Formula, Symmetry, Case, Method, Remark, Result
ordered AlAs0.2P0.8, "Cm, monoclinic", -, PBE0, -, calculated band-gap energy 2.69 eV
C49 zirconium disilicide, -, "Ga atom occupying a Si lattice site (Ga_Si) (next to 4 Si and 4 Zr), +1.2% biaxial strain in the (001) plane, 1/20 doping", LDA, -, density of states within about 0.4 eV of the Fermi energy 0.226 states/eV per atom
PdCrSb2, P-3m1, -, PBEsol, without LO-TO splitting, highest-frequency Γ mode without LO–TO splitting 243 cm⁻¹
CoCu, P-6m2, "(11-20) surface, 7.4 Å film", PBE, -, workfunction 3.86 eV